Computed values

Task: estimate the r2SCAN result for 51R-carborundum (space group R3m) (-0.75% uniaxial strain along [0001]).
Answer: mean transverse strain 0.062 %

Q: What does PBE+D3(BJ) give for HfVSSe3 (space group P3m1) (+1% uniaxial strain along [1-100])?
A: The mean transverse strain is -0.219 %.

Q: What does PBE give for Ta3NbC2N2 (space group P3m1) (+1% uniaxial strain along [0001])?
A: The mean transverse strain is -0.445 %.

Q: What does PBEsol give for RbBe2BO3F2 (space group R32) (-2% uniaxial strain along [0001])?
A: The mean transverse strain is 0.153 %.

Q: What does PBE give for Au3In2 (space group P-3m1) (-0.5% uniaxial strain along [11-20])?
A: The mean transverse strain is 0.255 %.

Task: estimate the r2SCAN result for TaWN2 (space group P3m1) (+2% uniaxial strain along [0001]).
Answer: mean transverse strain -0.968 %

Task: estimate the PBEsol result for alpha-quartz silicon(IV) oxide (-1.2% uniaxial strain along [0001]).
Answer: mean transverse strain 0.172 %

Task: estimate the PBEsol result for MnFeCo3Ni3 (space group P4mm) (+1.5% uniaxial strain along [001]).
Answer: mean transverse strain -0.463 %

Task: estimate the PBE result for rocksalt tin antimonide (+1% uniaxial strain along [111]) (remark: doubtful).
Answer: mean transverse strain -0.391 %

Task: estimate the r2SCAN result for MnFePt6 (space group P4/mmm) (+0.5% uniaxial strain along [110]).
Answer: mean transverse strain -0.153 %

Task: estimate the PBE result for NaPt3Al (space group P6/mmm) (-1% uniaxial strain along [0001]).
Answer: mean transverse strain 0.275 %

Q: What does PBEsol give for Fe6SnGe2Si3 (space group P3m1) (+2.4% uniaxial strain along [0001])?
A: The mean transverse strain is -0.525 %.

Task: estimate the PBE result for Hf3Zr2N5 (space group R-3m) (-1.5% uniaxial strain along [010]).
Answer: mean transverse strain 0.405 %

Task: estimate the rev-vdW-DF2 result for Ge2Au2Te5 (space group P-3m1) (-1.6% uniaxial strain along [1-100]).
Answer: mean transverse strain 0.578 %

Task: estimate the PBEsol result for Cu2InAlO4 (space group C2/m) (+0.5% uniaxial strain along [100]) (remark: doubtful).
Answer: mean transverse strain -0.166 %

Q: What does PBEsol give for CoNiTi2O6 (space group R3) (+1% uniaxial strain along [0001])?
A: The mean transverse strain is -0.262 %.

Task: estimate the PBEsol result for SnSi5C6 (space group P3m1) (+3% uniaxial strain along [0001]).
Answer: mean transverse strain -0.306 %

Task: estimate the r2SCAN result for W2GeSi3 (space group I41md) (-1% uniaxial strain along [001]).
Answer: mean transverse strain 0.176 %

Task: estimate the PBEsol result for rutile-type nickelous fluoride (+0.8% uniaxial strain along [110]).
Answer: mean transverse strain -0.169 %

Task: estimate the PBEsol result for ScCu2GaO4 (space group P-3m1) (+0.8% uniaxial strain along [0001]).
Answer: mean transverse strain -0.286 %

Task: estimate the PBE result for FeCoPtNi5 (space group P4/mmm) (-1.2% uniaxial strain along [110]).
Answer: mean transverse strain 0.341 %

Task: estimate the PBE result for NiAs-type SnCu (+0.75% uniaxial strain along [0001]).
Answer: mean transverse strain -0.171 %

Q: What does PBEsol give for Fe5Co2Pt2Ni (space group P4/mmm) (-1% uniaxial strain along [110])?
A: The mean transverse strain is 0.373 %.

Q: What does PBE give for Ba2LaTaO6 (space group R-3) (-2.25% uniaxial strain along [0001])?
A: The mean transverse strain is 0.628 %.